Calculated properties

compound, system, theory, remark, "E(-1/-2) − Ev, 1L-WS2 [eV]"
S vacancy near the interface of amorphous HfO2 on monolayer WS2, "z = 1.5 Å into the ML WS2 from interface 1, site with 3 W nearest neighbours", HISS, one site in one model; one charge is only metastable; the same calculation in HSE06 missed its lab check, 2.26